DFT results

crystal & symmetry & case & theory & remark & mean Fermi velocity vF [×10⁵ m/s] \\
\hline
YRhIn & P-62m & r2SCAN structure & DFT-r2SCAN & - & 4.25 \\
CrB4 & Immm & r2SCAN structure, axes a < b < c & DFT-HSE06 & the lattice has imaginary phonons at 295 K in one or more functionals & 5.23 \\
CuAu-type NbIr & - & structure optimized with r2SCAN & r2SCAN + SOC & the lattice has imaginary phonons at 295 K in one or more functionals & 7.16 \\
D024 HfPt3 & P63/mmc & r2SCAN structure & DFT-PBEsol & - & 5.67 \\
Ca5Au3 & I4/mcm, tetragonal & structure optimized with r2SCAN & DFT-PBEsol & - & 4.15 \\
Rb4Au7Sn2 & R-3m, rhombohedral & structure optimized with r2SCAN & DFT-r2SCAN & - & 5.49 \\
Ba2NiSi3 & P-62m, hexagonal & structure optimized with r2SCAN & DFT-PBEsol & - & 4.12 \\
TiRhSi & Pnma, orthorhombic & geometry optimized at the r²SCAN level, axis convention b < a < c & DFT-r2SCAN & - & 2.24 \\